Simulation summary

formula & space group & system & theory & electron effective mass m* [m_e] & experimental value \\
\hline
α-lithium aluminate & R$\bar{3}$m, no. 166 & - & PBE+D3(BJ) & 0.51 & - \\
rubidium hexafluoronickelate(IV) (Rb$_2$NiF$_6$) & Fm$\bar{3}$m, no. 225 & - & AM05 & 3.80 & - \\
ZnTlGaO$_4$ & R3m, no. 160 & at 4.5 GPa & SCAN & 0.17 & - \\
Al$_2$SnO$_5$ & Cmcm, no. 63 & (001) plane strained biaxially by -0.8% & PBEsol & 0.38 & - \\
zinc-blende CuCl & F-43m & - & LDA & 0.17 & electron mass 0.415 m_e (γ) \\
rh-indium oxide & - & (0001) plane strained biaxially by -2.4% & PBEsol & 0.16 & unstrained In2O3 (Ia-3): electron mass 0.3 m_e (density-of-states) \\
high tridymite (silica) & - & (0001) plane strained biaxially by +2%, remaining dimensions unchanged & PBEsol & 0.56 & SiO2 (amorphous): electron mass 0.5 m_e (film, tunnelling effective mass, thermally grown thin oxide, Fowler-Nordheim tunnelling) \\
cubic strontium stannate & - & - & GLLB-SC & 0.26 & - \\